1. Na2H2OS [Pm], under uniaxial strain of +1.6% in the [001] direction, other dimensions fixed: DFT-LDA nearest-neighbor distance averaged over all atoms 1.547 Å, min. O–1NN distance 0.978 Å, longest O–neighbour distance in the first coordination sphere 0.978 Å
2. MgCdGe2O6 [R3], on the lattice of MgCdSn2O6: GGA-PBE nearest-neighbor distance averaged over all atoms 2.051 Å, average of the 6 shortest interatomic distances from the Ge site 2.017 Å
3. In2GaAs3 (indium gallium arsenide) [Imm2], +2.25% shear, axes [001] and [100]: GGA-PBE nearest-neighbor distance averaged over all atoms 2.549 Å, min. In–1NN distance 2.651 Å, longest In–neighbour distance in the first coordination sphere 2.677 Å
4. In3ScO6 (indium scandium oxide) [R3], +1.5% shear, axes [1-100] and [11-20]: GGA-PBE nearest-neighbor distance averaged over all atoms 2.118 Å, min. O–1NN distance 2.079 Å, longest O–neighbour distance in the first coordination sphere 2.304 Å
5. Ag2CuSn intermetallic [P-6m2], lattice fixed to that of Pd2CuSn: GGA-PBEsol nearest-neighbor distance averaged over all atoms 2.592 Å, average of the 8 shortest interatomic distances from the Ag site 2.648 Å
6. In3GaAs2Bi2 [P-4m2], lattice fixed to that of In3GaAs2Sb2: GGA-PBE nearest-neighbor distance averaged over all atoms 2.692 Å, average of the 4 shortest interatomic distances from the Bi site 2.799 Å
7. MgPd2Sn2 intermetallic [P4/nmm], lattice fixed to that of EuPd2Sn2: GGA-PBEsol nearest-neighbor distance averaged over all atoms 2.664 Å, average of the 16 shortest interatomic distances from the Mg site 3.491 Å
8. LaYAl2O6 (lanthanum yttrium aluminum oxide) [I-42m], under biaxial strain of +3% in the (100) plane, other dimensions fixed: GGA-PBEsol nearest-neighbor distance averaged over all atoms 2.029 Å, min. O–1NN distance 1.920 Å, longest O–neighbour distance in the first coordination sphere 1.945 Å
9. K4ZnAsP [R3m], +3% uniaxial strain along [11-20], other dimensions held: r²SCAN nearest-neighbor distance averaged over all atoms 2.866 Å, min. Zn–1NN distance 2.195 Å, longest Zn–neighbour distance in the first coordination sphere 2.292 Å
10. ordered MoSe1.5Te0.5 [P3m1], under biaxial strain of +1.6% in the (0001) plane, other dimensions fixed: rev-vdW-DF2 nearest-neighbor distance averaged over all atoms 2.587 Å, min. Mo–1NN distance 2.554 Å, longest Mo–neighbour distance in the first coordination sphere 2.722 Å
11. MgTiO3 [R3c], on the lattice of MgSiO3: GGA-PBE nearest-neighbor distance averaged over all atoms 1.828 Å, average of the 6 shortest interatomic distances from the Ti site 1.906 Å
12. ScAlIn2O6 [R3], +2.4% biaxial strain in the (10-10) plane, other dimensions held: r²SCAN nearest-neighbor distance averaged over all atoms 2.014 Å, min. Sc–1NN distance 2.067 Å, longest Sc–neighbour distance in the first coordination sphere 2.277 Å